Calculated properties

crystal & symmetry & system & method & remark & result \\
\hline
Mg$_2$Cd$_3$ZnSe$_6$ & C222 & - & PET-OMAD-S (machine-learned potential) & - & volume 26.5 Å³ per atom \\
Co$_2$N & Pnnm & +5.4% shear strain between [001] and [100] & r²SCAN & - & mean distance to the nearest neighbour 1.862 Å; shortest distance from Co to its first shell of neighbours 1.862 Å; longest distance from Co to its first shell of neighbours 1.898 Å \\
Na$_6$OTe$_2$ & Fm$\bar{3}$m & - & N12 & without LO-TO splitting & top optical phonon 416 cm⁻¹ \\
γ-CsPbI3 & Pnma & -1.6% uniaxial strain along [100] & GGA-PBEsol & without LO-TO splitting & top optical phonon 116 cm⁻¹ \\
CuSnF$_6$ & P$\bar{1}$ & -1.5% uniaxial strain along [010] & r²SCAN+rVV10 & - & largest spin moment on one atom 0.817 μB; energy relative to the unstrained cell 0.319 meV/atom; uniaxial stress, positive in tension -0.552 GPa \\
MnRh & Pmma & - & HSE & not the ground state; doubtful & lowest optical phonon at the zone centre (negative if imaginary) 134.6 cm⁻¹ \\
Mg$_3$ZrAu$_4$ & Im$\bar{3}$m & - & GGA-PBEsol & - & bulk modulus 108 GPa \\
KSbO2 & C2/c & - & r²SCAN & - & volume 18.8 Å³ per atom \\
M-type LuTaO4 & C2/c & -1% uniaxial strain along [001] & HISS & - & theoretical smallest direct gap 6.711 eV \\
Na2Ga2TeSe3 & C2 & - & HISS & - & lowest optical phonon at the zone centre (negative if imaginary) 51.87 cm⁻¹ \\
SrMgGa$_3$ & I$\bar{4}$m2 & - & HSE & - & density of states within about 0.2 eV of the Fermi level 0.219 states/eV per atom; shear modulus (Hill average) 39.40 GPa; Young's modulus (Hill average) 93.28 GPa; elastic constant C11 88.32 GPa; elastic constant C12 30.14 GPa; elastic constant C13 24.66 GPa \\
NaCaLaBr6 & P3 & -0.75% biaxial strain in the (11-20) plane & SCAN0 & - & theoretical smallest direct gap 6.044 eV \\